Simulation summary

WRu3AlGa [No. 139] was studied in PBEsol, where its D(E) averaged from about 0.4 eV below to about 0.4 eV above E_F equals 0.558 states/eV per atom and its frequency of the highest optical mode at Γ in the computed cell equals 326.1 cm⁻¹.
AgGaSTe [No. 9] was studied in r2SCAN, where its lowest optical phonon frequency at Γ (imaginary shown as negative) equals 32.51 cm⁻¹.
Within r2SCAN-L, YPt3B2 [No. 191] is found to have a volume per atom of 14.3 Å³/atom.
Within HSE06, CaPtN [P42/mmc] (+4.5% biaxial strain in the (110) plane) is found to have a lowest optical phonon frequency at Γ (imaginary shown as negative) of 47.67 cm⁻¹.
Within PBEsol, Sn5SiGe2 [Cm] is found to have a calculated band gap of 0.00 eV.
Within r2SCAN+D3(BJ)-ATM, SrCu2SiS4 [No. 121] (+1.2% (001) biaxial strain) is found to have a total (electronic + ionic) dielectric constant of 10.2.
Sr2Al2Si2PN5 [No. 1] was studied in TPSS (remark: doubtful: it includes the strain energy of another functional's geometry), where its formation enthalpy equals -1.13 eV atom⁻¹.
Ba3Zr2SnO9 [P-3m1] was studied in PBEsol, where its average electron effective mass equals 0.79 m₀.
Sr2Ca2Ru4SiGe3 [No. 107] (+1.6% (001) biaxial strain) was studied in r2SCAN, where its lowest optical phonon frequency at Γ (imaginary shown as negative) equals 98.08 cm⁻¹.
Cd3SeSTe [No. 20] was studied in r2SCAN, where its formation enthalpy equals -0.70 eV atom⁻¹.
Within PBEsol+D3(BJ), ordered Al0.5Ga1.5Se3 [No. 1] is found to have a formation enthalpy of -0.58 eV atom⁻¹.
Within PET-OMat-S (machine-learned potential), PbHgSnS3 [No. 156] (remark: without LO-TO splitting) is found to have a highest optical phonon frequency at Γ of 218 cm⁻¹.
Within TM, BaHBrCl [No. 6] (at a pressure of 4 GPa) is found to have a volume per atom of 23.8 Å³/atom.
Within rMGGAC, In2AlSb3 [No. 156] is found to have a calculated minimum direct energy gap of 1.573 eV.
Cs2ThPbSeS3 [Pm] was studied in PBEsol, where its Debye temperature from elastic constants equals 194.4 K.
ZnS [No. 156] (+2.4% equibiaxial strain in (0001), other strain components zero) was studied in HISS, where its calculated minimum direct energy gap equals 3.681 eV. When unstrained ZnS (sphalerite, F-43m) is measured, the band gap is 3.6 eV (at Γ).